Simulation summary

Crystal & Symmetry & Case & Theory & Cell volume per atom [A^3/atom] \\
\hline
L12 ScAl$_{3}$ & #221 & under an applied pressure of 5 GPa & LAK & 16.4 \\